First-principles data

| formula | symmetry | system | theory | total energy per atom referenced to zero strain [meV atom⁻¹] | ⟨σ_∥⟩ (tension positive) [GPa] |
|---|---|---|---|---|---|
| Cu2O | Pn-3m | +2.4% biaxial strain in the (110) plane | DFT-PBE | 2.276 | 1.229 |